Simulation summary

compound & space group & case & method & remark & result \\
\hline
BaS & #221 & at 3 GPa & PBEsol+D3(BJ) & - & m_e* 0.28 m0 \\
Sr2Rh4NiP3 & #115 & - & PBEsol & - & a-axis length 4.120 angstrom; lattice parameter c 9.635 angstrom; ρ 7.498 g cm⁻³; mean distance to the closest neighbouring atom 2.516 angstrom; shortest Rh nearest-neighbour distance 2.325 angstrom; longest Rh–neighbour distance in the first coordination sphere 2.430 angstrom \\
Fe2Ni9Cu & #123 & - & LDA & - & D(E) averaged from about 0.4 eV below to about 0.4 eV above E_F 1.048 states/eV per atom; near-E_F spin polarization -44.59 %; highest spin moment of any atom 2.657 Bohr magnetons \\
PtNO2F6 & Cmmm & -1.6% uniaxial strain along [010] & rev-vdW-DF2 & - & net magnetic moment μ 0.10 μB per atom \\
LaRhH6 & #166 & - & HSE06 & - & m_e* 0.50 m0 \\
MgNbO3 & Cmcm & - & SevenNet-0 (machine-learned potential) & - & mean atomic volume 15.9 Å³ per atom \\
Pt7NiGe4 & C2/m & - & PBEsol & - & mean atomic volume 14.8 Å³ per atom \\
Cu2Se3 & #71 & - & TM & doubtful: it includes the strain energy of another functional's geometry & E_f 0.12 eV per atom \\
C6H6AlIO2 & #2 & - & HSE06+D3 & - & calculated min. direct gap 4.210 eV \\
Pb2CdH6 & #139 & - & MS2 & - & mean atomic volume 12.4 Å³ per atom \\
LaSeH & P-6m2 & - & GW (G0W0 from r²SCAN) & doubtful: the result may have an error that comes from the set-up or the analysis & median optical excitation energy 6.766 eV \\
Heusler VCo2Ga & - & - & PET-OMat-S (machine-learned potential) & - & B_0 198 GPa \\